Computed values

compound & space group & functional & remark & heat of formation [eV atom⁻¹] & measured \\
\hline
Ta4Ti3 & P6/mmm & SevenNet-l3i5 (machine-learned potential) & - & 0.04 & - \\
YSH & P-6m2 & DFT (r2SCAN) & - & -1.80 & - \\
ZnP2 & Pna21 & PET-OMat-S+D3(BJ) (machine-learned potential) & - & -0.20 & ZnP2 (phase not stated): formation enthalpy -101.7 kJ/mol (298 K) \\
BaMgAu2Zn2 & P-3m1 & MACE-MPA-0 (machine-learned potential) & - & -0.51 & - \\
CoPtB$_2$ & Amm2 & RPA@PBEsol & doubtful: it includes the strain energy of another functional's geometry & -0.04 & - \\
TiNb$_5$W$_2$Al$_4$ & I4mm & DFT (PBEsol) & - & -0.15 & - \\
Hf$_2$Mo & P-3m1 & SevenNet-l3i5 (machine-learned potential) & - & -0.01 & - \\
Y3BiS4Se2 & Pm & DFT-LDA & doubtful: it includes the strain energy of another functional's geometry & -1.63 & - \\
IrRhCdAl & F-43m & PET-OMat-S (machine-learned potential) & - & -0.38 & - \\
GePb$_5$C$_2$ & R3m & rev-vdW-DF2 & doubtful: it includes the strain energy of another functional's geometry & 0.82 & - \\
ScPd$_2$Cu & I4/mmm & hybrid DFT (HSE06) & - & -0.84 & - \\
Mg2Y2Cu2As3P & Cm & hybrid DFT (HSE06) & - & -1.02 & - \\
TiNb$_2$Si$_2$C$_5$ & R3m & PET-OMat-S (machine-learned potential) & - & 0.05 & - \\
CsLiTe & Pnma & r2SCAN+SOC & - & -1.24 & - \\
HfNi$_6$Sb & P4/mmm & PET-OMat-S (machine-learned potential) & - & -0.33 & - \\
VSnO$_2$ & R-3m & hybrid DFT (HSE06) & - & -1.92 & - \\
Al$_3$GaP$_2$Sb$_2$ & Pm & DFT (r2SCAN) & - & -0.42 & - \\
HfZrPtTe$_6$ & Cm & optB88-vdW & doubtful: it includes the strain energy of another functional's geometry & -0.63 & - \\
La2Ni3Sn & P-6m2 & DFT (r2SCAN) & - & -0.39 & - \\
In2Au3Sb5 & R3m & MS-PBEl & doubtful: it includes the strain energy of another functional's geometry & 0.03 & - \\
Sc$_2$TiCu$_3$ & Cmmm & DFT (r2SCAN) & - & -0.19 & - \\
SnSi5C6 & P-4m2 & DFT (PBEsol) & - & -0.04 & - \\
PbMgC$_2$O$_6$ & R-3 & hybrid DFT (HSE06) & - & -1.78 & - \\
SnMoTe$_4$ & Cm & r2SCAN+rVV10 & - & -0.05 & - \\